Q: What does ωB97M-V//r2SCAN+rVV10 give for iodoethane adsorbed on amorphous Al2O3 with 7.2 OH per nm² (1.11 nm² cell) (remark: not checked against measurements; one patch of a glass that a learned potential made; the slab has a lower form)?
A: The molecular adsorption energy (negative if bound) is -0.71 eV.

Q: What does r2SCAN+rVV10 give for bis(cyclopentadienyl)dimethylhafnium adsorbed on a full inhibitor layer of acetic acid (bound by AcOH + OH* → C2H3O2* + H2O; 3.4 per nm²) on OH-terminated amorphous SiO2 (4.1 OH nm⁻²) (in-plane cell area 1.45 nm²) (remark: not checked against measurements; one patch of a glass that a learned potential made; the slab has a lower form)?
A: The molecular adsorption energy (negative if bound) is -0.80 eV.

Q: What does HSE06-D3(BJ)//r2SCAN+rVV10 give for HfCl4 adsorbed on a full inhibitor layer of benzoic acid (bound by PhCOOH + NH2* → C7H5O2* + NH3; 4.3 per nm²) on amorphous Si3N4 with 4.3×10¹⁴ cm⁻² NH2 and 4.3×10¹⁴ cm⁻² NH (in-plane cell area 1.16 nm²) (remark: not checked against measurements; one patch of a glass that a learned potential made; the slab has a lower form)?
A: The molecular adsorption energy (negative if bound) is -0.51 eV.

Q: What does rev-vdW-DF2//r2SCAN+rVV10 give for trimethylaluminium adsorbed on a full inhibitor layer of bis(dimethylamino)dimethylsilane (bound by SiMe2(NMe2)2 → SiC4H12N* + C2H6N*; 1.3 per nm²) on clean (110) facet of W (in-plane cell area 1.48 nm²) (remark: not checked against measurements)?
A: The molecular adsorption energy (negative if bound) is -0.45 eV.